| crystal | symmetry | case | method | result | measured |
|---|---|---|---|---|---|
| Sc4SeS4 | I4/m | - | r2SCAN | net magnetization 0.00 Bohr magnetons per atom | - |
| beta-HfNBr | R-3m | (0001) surface | r2SCAN+rVV10 | depth of the valence band maximum below the vacuum level in semilocal DFT 6.34 eV; CBM depth below vacuum (semi-local functional) 4.22 eV | - |
| Ti5TaC2N4 | Cmmm | interstitial H | r2SCAN | binding energy Eb of one inserted H atom -2.00 eV; partial atomic volume of a single added H atom 3.1 Å^3; change in total magnetic moment of the cell on adding one H atom 0.00 Bohr magnetons | - |
| monoclinic ScRhZrRuTe2 | P2_1/m | - | r2SCAN | formation energy -0.76 eV per atom | - |
| monoclinic Mg4Hf7N12 | C2 | - | HSE06 | formation energy -1.55 eV per atom | - |
| (100) monoclinic InGaZrSn4O13 surface | C2/m | - | r2SCAN | VBM depth below vacuum 7.04 eV | - |
| hexagonal TiTa3S6 | P6_322 | - | r2SCAN, with faces that a learned potential relaxed and DFT didn't | energy of formation of a 5 nm nanocrystal based on surface slabs optimised with an ML potential instead of DFT -1.182 eV per atom | - |
| rhombohedral Sr2NiIr | R3m | - | r2SCAN+rVV10 | atomic volume 30.0 Å³/atom | - |
| MgZn5Ti12O30 | P1 | - | r2SCAN | net magnetization 0.00 Bohr magnetons per atom | - |
| cubic Co3Ni | Pm-3m | - | r2SCAN | B0 213 GPa | - |
| rhombohedral Hf3AlC2 | R-3m | point defect V_Al×, Al-rich | r2SCAN | formation energy 2.90 eV | - |
| (110) tetragonal Cs4TeO5 surface | I4 | - | r2SCAN | surface energy σ 0.24 J/m2 | - |
| PbAs2O6 | P-31m | (0001) surface | r2SCAN | surface energy σ 0.46 J/m2 | - |
| monoclinic LiGeO2F | C2/m | - | r2SCAN+rVV10 | B0 119 GPa | - |
| pyrophanite (MnTiO3) | - | - | HSE06 | theoretical Eg^dir 3.76 eV; volumetric mass density 4.63 g/cm3; energy relative to competing phases -22 meV atom⁻¹ | density = 4.54 g/cm³ (298 K) |
| Ga7Al7BiAs13 | R3 | - | r2SCANh | net magnetization 0.00 Bohr magnetons per atom | - |